MACE-MPA-0 (machine-learned potential) run on TiWO5 [Pmn21] finished: bulk modulus = 146 GPa
MEAM (force field) run on D03-ordered CoFe3 finished: bulk modulus = 196 GPa
PET-OMAD-S (machine-learned potential) run on In5P3Sb2 [#44] finished: bulk modulus = 53 GPa
PET-MAD-S 1.6+D3(BJ) (machine-learned potential) run on GaAl3PN3 [#186] finished: bulk modulus = 168 GPa
SevenNet-l3i5 (machine-learned potential) run on NbTaLiNaO6 [#146] finished: bulk modulus = 89 GPa
LDA run on Sn3PbSe4 [Pm-3m] finished: bulk modulus = 62 GPa
PBEsol run on L12 PdCo3 finished: bulk modulus = 222 GPa
PET-MAD-S 1.6+D3(BJ) (machine-learned potential) run on SnGeSb4Te8 [#8] finished: bulk modulus = 31 GPa